Within r2SCAN+D3(BJ), Ge3Sn (C2/m) (remark: doubtful: it includes the strain energy of another functional's geometry) is found to have an energy of formation of 0.04 eV/atom. Within GGA-PBEsol, monoclinic BiMg2K3O6 (C2/m, No. 12) is found to have a volume of 13.6 Å³/atom.